Computed values

Task: estimate the rev-vdW-DF2 result for an adlayer of CH on Si-terminated hexagonal MoSi2(10-11) (1.07 nm² cell) (remark: not checked against measurements; the surface itself rearranges).
Answer: average formation energy per adsorbate at a coverage of 7.5 nm⁻², relative to gas-phase CH$_{4}$ and H$_{2}$ 1.15 eV, average formation energy per adsorbate at a coverage of 9.4 nm⁻², relative to gas-phase CH$_{4}$ and H$_{2}$ 1.26 eV, average formation energy per adsorbate at a coverage of 12.2 nm⁻², relative to gas-phase CH$_{4}$ and H$_{2}$ 1.45 eV and average formation energy per adsorbate at a coverage of 13.1 nm⁻², relative to gas-phase CH$_{4}$ and H$_{2}$ 1.51 eV

Task: estimate the optB88-vdW//rev-vdW-DF2 result for oxygen adatom layer on the silicon-terminated NiSi$_{2}$(111) surface (surface cell area 1.15 nm²) (remark: not checked against measurements; the surface itself rearranges; at best metastable in rev-vdW-DF2; may be far too high, as forms that rebuild the surface were set aside).
Answer: average formation energy per adsorbed species at 11.3 per square nanometre, relative to O$_{2}$ in the gas phase -3.18 eV and average formation energy per adsorbed species at 13.0 per square nanometre, relative to O$_{2}$ in the gas phase -2.73 eV

Q: What does rev-vdW-DF2 give for N adlayer on the Ni(111) surface (surface cell area 0.85 nm²) (remark: not checked against measurements)?
A: The average formation energy per adsorbed species at 1.2 per square nanometre, relative to N$_{2}$ in the gas phase is -0.26 eV, the average formation energy per adsorbed species at 4.7 per square nanometre, relative to N$_{2}$ in the gas phase is -0.25 eV, the average formation energy per adsorbed species at 7.1 per square nanometre, relative to N$_{2}$ in the gas phase is -0.11 eV and the average formation energy per adsorbed species at 18.9 per square nanometre, relative to N$_{2}$ in the gas phase is 1.30 eV.

Q: What does rev-vdW-DF2 give for Al adlayer on the W(110) surface (surface cell area 1.14 nm²) (remark: not checked against measurements)?
A: The adlayer formation energy per adsorbate at 0.9/nm², with bulk Al as the reference state is -0.61 eV, the adlayer formation energy per adsorbate at 8.8/nm², with bulk Al as the reference state is -0.96 eV, the adlayer formation energy per adsorbate at 10.5/nm², with bulk Al as the reference state is -0.97 eV, the adlayer formation energy per adsorbate at 12.3/nm², with bulk Al as the reference state is -0.92 eV and the adlayer formation energy per adsorbate at 14.1/nm², with bulk Al as the reference state is -0.88 eV.

Task: estimate the RPBE//rev-vdW-DF2 result for Cl adlayer on the Mo(321) surface (surface cell area 1.11 nm²).
Answer: average formation energy per adsorbed species at 12.6 per square nanometre, relative to Cl$_{2}$ in the gas phase -1.75 eV and average formation energy per adsorbed species at 13.5 per square nanometre, relative to Cl$_{2}$ in the gas phase -1.60 eV

Q: What does rev-vdW-DF2 give for CoSi$_{2}$(110) slab with Co/Si termination and an adsorbed layer of Co atoms (surface cell area 1.21 nm²) (remark: not checked against measurements; lies above a mixture of thinner and denser layers in rev-vdW-DF2; may be far too high, as forms that rebuild the surface were set aside)?
A: The adlayer formation energy per adsorbate at 17.3/nm², with bulk Co as the reference state is 0.23 eV.

Task: estimate the RPBE//rev-vdW-DF2 result for CN adsorbed on Al-terminated γ-TiAl(110) (surface cell area 1.37 nm²) (remark: not checked against measurements; the surface itself rearranges).
Answer: mean energy of formation per adspecies at a surface density of 4.4 nm⁻², relative to CH$_{4}$(g), NH$_{3}$(g) and H$_{2}$(g) 2.11 eV and mean energy of formation per adspecies at a surface density of 8.8 nm⁻², relative to CH$_{4}$(g), NH$_{3}$(g) and H$_{2}$(g) 2.22 eV

Q: What does RPBE//rev-vdW-DF2 give for the copper (111) surface with adsorbed SiH$_{3}$ (surface cell area 0.9 nm²)?
A: The average formation energy per adsorbate at a coverage of 7.8 nm⁻², relative to gas-phase SiH$_{4}$ and H$_{2}$ is 0.38 eV.

Q: What does optB88-vdW//rev-vdW-DF2 give for acetylacetonate adsorbed on Ru(10-15) (1.35 nm² cell, acac: acetylacetonate) (remark: not checked against measurements)?
A: The mean energy of formation per adspecies at a surface density of 0.7 nm⁻², relative to CH$_{4}$(g), H$_{2}$O(g) and H$_{2}$(g) is 2.78 eV, the mean energy of formation per adspecies at a surface density of 1.5 nm⁻², relative to CH$_{4}$(g), H$_{2}$O(g) and H$_{2}$(g) is 2.86 eV, the mean energy of formation per adspecies at a surface density of 2.2 nm⁻², relative to CH$_{4}$(g), H$_{2}$O(g) and H$_{2}$(g) is 3.01 eV, the mean energy of formation per adspecies at a surface density of 3.0 nm⁻², relative to CH$_{4}$(g), H$_{2}$O(g) and H$_{2}$(g) is 3.30 eV and the mean energy of formation per adspecies at a surface density of 4.4 nm⁻², relative to CH$_{4}$(g), H$_{2}$O(g) and H$_{2}$(g) is 3.91 eV.

Q: What does rev-vdW-DF2 give for an adlayer of NH2 on Rh(111) (1.01 nm² cell) (remark: the surface itself rearranges; at best metastable in rev-vdW-DF2; a forced packing, past saturation; lies above a mixture of thinner and denser layers in rev-vdW-DF2)?
A: The average formation energy per adsorbate at a coverage of 13.9 nm⁻², relative to gas-phase NH$_{3}$ and H$_{2}$ is 0.50 eV.

Q: What does optB88-vdW//rev-vdW-DF2 give for an adsorbed layer of NH on Si-terminated C54-TiSi$_{2}$(111) (surface cell area 1.36 nm²) (remark: not checked against measurements; lies above a mixture of thinner and denser layers in rev-vdW-DF2)?
A: The average formation energy per adsorbate at a coverage of 6.6 nm⁻², relative to gas-phase NH$_{3}$ and H$_{2}$ is -0.55 eV.

Task: estimate the RPBE//rev-vdW-DF2 result for an adlayer of C$_{2}$H$_{5}$ on the Al termination of Al$_{3}$Ta(110) (surface cell area 1.4 nm²) (remark: not checked against measurements).
Answer: average formation energy per adsorbate at a coverage of 6.5 nm⁻², relative to gas-phase CH$_{4}$ and H$_{2}$ 2.02 eV and average formation energy per adsorbate at a coverage of 7.2 nm⁻², relative to gas-phase CH$_{4}$ and H$_{2}$ 2.26 eV

Task: estimate the RPBE//rev-vdW-DF2 result for an adlayer of CH3O on Si-terminated TaSi2(10-12) (1.53 nm² cell) (remark: not checked against measurements; the surface itself rearranges; lies above a mixture of thinner and denser layers in rev-vdW-DF2).
Answer: mean energy of formation per adspecies at a surface density of 7.9 nm⁻², relative to CH$_{4}$(g), H$_{2}$O(g) and H$_{2}$(g) 1.02 eV

Q: What does r²SCAN+rVV10//rev-vdW-DF2 give for CH$_{3}$C/PtSi(011), Si-terminated (axes b < a < c) (surface cell area 1.58 nm²) (remark: not checked against measurements; the surface itself rearranges)?
A: The average formation energy per adsorbate at a coverage of 2.5 nm⁻², relative to gas-phase CH$_{4}$ and H$_{2}$ is 2.52 eV, the average formation energy per adsorbate at a coverage of 3.8 nm⁻², relative to gas-phase CH$_{4}$ and H$_{2}$ is 2.52 eV, the average formation energy per adsorbate at a coverage of 7.6 nm⁻², relative to gas-phase CH$_{4}$ and H$_{2}$ is 2.67 eV and the average formation energy per adsorbate at a coverage of 8.9 nm⁻², relative to gas-phase CH$_{4}$ and H$_{2}$ is 2.84 eV.

Task: estimate the rev-vdW-DF2 result for Ni adlayer on the mixed Al/Ni-terminated NiAl(110) surface (surface cell area 0.94 nm²) (remark: not checked against measurements; lies above a mixture of thinner and denser layers in rev-vdW-DF2; the program warned about an electronic state).
Answer: adlayer formation energy per adsorbate at 10.7/nm², with bulk Ni as the reference state 0.41 eV and adlayer formation energy per adsorbate at 14.9/nm², with bulk Ni as the reference state 0.26 eV

Q: What does RPBE//rev-vdW-DF2 give for an adlayer of CH on the Si termination of NbSi$_{2}$(10-12) (surface cell area 1.53 nm²) (remark: not checked against measurements; the surface itself rearranges)?
A: The average formation energy per adsorbate at a coverage of 7.8 nm⁻², relative to gas-phase CH$_{4}$ and H$_{2}$ is 1.62 eV, the average formation energy per adsorbate at a coverage of 9.8 nm⁻², relative to gas-phase CH$_{4}$ and H$_{2}$ is 1.73 eV and the average formation energy per adsorbate at a coverage of 10.4 nm⁻², relative to gas-phase CH$_{4}$ and H$_{2}$ is 1.77 eV.

Q: What does RPBE//rev-vdW-DF2 give for Si-terminated TiSi(210) (lattice parameters b < c < a) covered with atomic titanium (surface cell area 0.97 nm²) (remark: not checked against measurements)?
A: The adlayer formation energy per adsorbate at 1.0/nm², with bulk Ti as the reference state is 1.08 eV and the adlayer formation energy per adsorbate at 16.4/nm², with bulk Ti as the reference state is 0.28 eV.

Q: What does RPBE//rev-vdW-DF2 give for an adlayer of atomic I on Si-terminated Mo5Si3(110) (1.01 nm² cell) (remark: not checked against measurements)?
A: The average formation energy per adsorbed species at 7.0 per square nanometre, relative to I2 in the gas phase is -0.93 eV, the average formation energy per adsorbed species at 8.0 per square nanometre, relative to I2 in the gas phase is -0.69 eV and the average formation energy per adsorbed species at 9.0 per square nanometre, relative to I2 in the gas phase is -0.42 eV.

Task: estimate the rev-vdW-DF2 result for CH$_{3}$O* on Al/Sc-terminated Al$_{3}$Sc(111) (surface cell area 1.16 nm²) (remark: not checked against measurements; the surface itself rearranges; at best metastable in rev-vdW-DF2; may be far too high, as forms that rebuild the surface were set aside).
Answer: mean energy of formation per adspecies at a surface density of 12.1 nm⁻², relative to CH$_{4}$(g), H$_{2}$O(g) and H$_{2}$(g) 0.22 eV

Task: estimate the rev-vdW-DF2 result for an adlayer of RuCp on Al-terminated RuAl(100) (surface cell area 1.07 nm²) (remark: not checked against measurements; at best metastable in rev-vdW-DF2; a forced packing, past saturation).
Answer: average formation energy per adsorbed species at 4.7 per square nanometre, referred to solid ruthenium and the gases CH$_{4}$ and H$_{2}$ 5.84 eV

Q: What does RPBE//rev-vdW-DF2 give for N(CH$_{3}$)$_{2}$* on Al/Ir-terminated IrAl(110) (surface cell area 1.02 nm²) (remark: not checked against measurements; the surface itself rearranges; a forced packing, past saturation)?
A: The mean energy of formation per adspecies at a surface density of 6.8 nm⁻², relative to CH$_{4}$(g), NH$_{3}$(g) and H$_{2}$(g) is 4.02 eV and the mean energy of formation per adspecies at a surface density of 7.8 nm⁻², relative to CH$_{4}$(g), NH$_{3}$(g) and H$_{2}$(g) is 4.71 eV.

Q: What does rev-vdW-DF2 give for CN* on Ni/Si-terminated NiSi(111) (surface cell area 1.16 nm²) (remark: not checked against measurements)?
A: The mean energy of formation per adspecies at a surface density of 0.9 nm⁻², relative to CH$_{4}$(g), NH$_{3}$(g) and H$_{2}$(g) is 2.06 eV, the mean energy of formation per adspecies at a surface density of 3.5 nm⁻², relative to CH$_{4}$(g), NH$_{3}$(g) and H$_{2}$(g) is 2.20 eV, the mean energy of formation per adspecies at a surface density of 5.2 nm⁻², relative to CH$_{4}$(g), NH$_{3}$(g) and H$_{2}$(g) is 2.28 eV, the mean energy of formation per adspecies at a surface density of 6.0 nm⁻², relative to CH$_{4}$(g), NH$_{3}$(g) and H$_{2}$(g) is 2.40 eV and the mean energy of formation per adspecies at a surface density of 6.9 nm⁻², relative to CH$_{4}$(g), NH$_{3}$(g) and H$_{2}$(g) is 2.50 eV.

Task: estimate the RPBE//rev-vdW-DF2 result for the platinum (111) surface with adsorbed SiH (surface cell area 1.29 nm²) (remark: the surface itself rearranges; at best metastable in rev-vdW-DF2; may be far too high, as forms that rebuild the surface were set aside).
Answer: average formation energy per adsorbate at a coverage of 9.3 nm⁻², relative to gas-phase SiH$_{4}$ and H$_{2}$ -1.23 eV and average formation energy per adsorbate at a coverage of 10.1 nm⁻², relative to gas-phase SiH$_{4}$ and H$_{2}$ -1.05 eV

Q: What does RPBE//rev-vdW-DF2 give for CH$_{3}$CH(CH$_{3}$)O* on Si/Ti-terminated Ti$_{5}$Si$_{3}$(0001) (surface cell area 1.44 nm²) (remark: not checked against measurements; its magnetic state may differ from rev-vdW-DF2's; the program warned about an electronic state)?
A: The mean energy of formation per adspecies at a surface density of 5.6 nm⁻², relative to CH$_{4}$(g), H$_{2}$O(g) and H$_{2}$(g) is 2.26 eV.

Q: What does optB88-vdW//rev-vdW-DF2 give for an adlayer of Cp on Al-terminated θ-CuAl2(001) (surface cell area 1.46 nm²) (remark: not checked against measurements)?
A: The average formation energy per adsorbate at a coverage of 0.7 nm⁻², relative to gas-phase CH$_{4}$ and H$_{2}$ is 4.93 eV, the average formation energy per adsorbate at a coverage of 1.4 nm⁻², relative to gas-phase CH$_{4}$ and H$_{2}$ is 4.93 eV, the average formation energy per adsorbate at a coverage of 2.1 nm⁻², relative to gas-phase CH$_{4}$ and H$_{2}$ is 4.90 eV, the average formation energy per adsorbate at a coverage of 2.7 nm⁻², relative to gas-phase CH$_{4}$ and H$_{2}$ is 4.86 eV, the average formation energy per adsorbate at a coverage of 3.4 nm⁻², relative to gas-phase CH$_{4}$ and H$_{2}$ is 5.16 eV and the average formation energy per adsorbate at a coverage of 4.1 nm⁻², relative to gas-phase CH$_{4}$ and H$_{2}$ is 5.31 eV.

Task: estimate the r²SCAN+rVV10//rev-vdW-DF2 result for an adlayer of Cp on Co(0001) (surface cell area 1.33 nm²) (remark: not checked against measurements).
Answer: average formation energy per adsorbate at a coverage of 0.8 nm⁻², relative to gas-phase CH$_{4}$ and H$_{2}$ 4.93 eV

Task: estimate the r²SCAN+rVV10//rev-vdW-DF2 result for the iridium (111) surface with adsorbed C$_{2}$H$_{5}$ (surface cell area 1.03 nm²).
Answer: average formation energy per adsorbate at a coverage of 1.0 nm⁻², relative to gas-phase CH$_{4}$ and H$_{2}$ 0.78 eV, average formation energy per adsorbate at a coverage of 1.9 nm⁻², relative to gas-phase CH$_{4}$ and H$_{2}$ 0.78 eV, average formation energy per adsorbate at a coverage of 2.9 nm⁻², relative to gas-phase CH$_{4}$ and H$_{2}$ 0.78 eV, average formation energy per adsorbate at a coverage of 3.9 nm⁻², relative to gas-phase CH$_{4}$ and H$_{2}$ 0.78 eV, average formation energy per adsorbate at a coverage of 4.8 nm⁻², relative to gas-phase CH$_{4}$ and H$_{2}$ 0.85 eV and average formation energy per adsorbate at a coverage of 5.8 nm⁻², relative to gas-phase CH$_{4}$ and H$_{2}$ 0.94 eV

Task: estimate the r²SCAN+rVV10//rev-vdW-DF2 result for Ti adlayer on the mixed N/Ti-terminated TiN(100) surface (surface cell area 1.07 nm²) (remark: not checked against measurements).
Answer: adlayer formation energy per adsorbate at 0.9/nm², with bulk Ti as the reference state 2.34 eV

Task: estimate the rev-vdW-DF2 result for CHC* on Hf/N-terminated HfN(100) (surface cell area 1.03 nm²) (remark: not checked against measurements; the surface itself rearranges; at best metastable in rev-vdW-DF2; the program warned about an electronic state).
Answer: average formation energy per adsorbate at a coverage of 11.7 nm⁻², relative to gas-phase CH$_{4}$ and H$_{2}$ 3.93 eV

Task: estimate the optB88-vdW//rev-vdW-DF2 result for CH$_{3}$O* on Co/Si-terminated CoSi(100) (surface cell area 1.17 nm²) (remark: not checked against measurements).
Answer: mean energy of formation per adspecies at a surface density of 0.9 nm⁻², relative to CH$_{4}$(g), H$_{2}$O(g) and H$_{2}$(g) 0.03 eV, mean energy of formation per adspecies at a surface density of 2.6 nm⁻², relative to CH$_{4}$(g), H$_{2}$O(g) and H$_{2}$(g) 0.03 eV, mean energy of formation per adspecies at a surface density of 5.1 nm⁻², relative to CH$_{4}$(g), H$_{2}$O(g) and H$_{2}$(g) 0.08 eV and mean energy of formation per adspecies at a surface density of 6.0 nm⁻², relative to CH$_{4}$(g), H$_{2}$O(g) and H$_{2}$(g) 0.18 eV

Task: estimate the rev-vdW-DF2 result for Si-terminated HfSi(210) (lattice parameters b < c < a) covered with atomic bromine (surface cell area 1.07 nm²) (remark: not checked against measurements).
Answer: average formation energy per adsorbed species at 7.5 per square nanometre, relative to Br$_{2}$ in the gas phase -1.89 eV, average formation energy per adsorbed species at 8.4 per square nanometre, relative to Br$_{2}$ in the gas phase -1.76 eV and average formation energy per adsorbed species at 9.4 per square nanometre, relative to Br$_{2}$ in the gas phase -1.59 eV

Task: estimate the r²SCAN+rVV10//rev-vdW-DF2 result for an adlayer of atomic N on Si-terminated IrSi(011) (axes b < a < c) (1.57 nm² cell) (remark: not checked against measurements; the surface itself rearranges; lies above a mixture of thinner and denser layers in rev-vdW-DF2).
Answer: average formation energy per adsorbed species at 2.5 per square nanometre, relative to N$_{2}$ in the gas phase 0.66 eV and average formation energy per adsorbed species at 5.1 per square nanometre, relative to N$_{2}$ in the gas phase 0.61 eV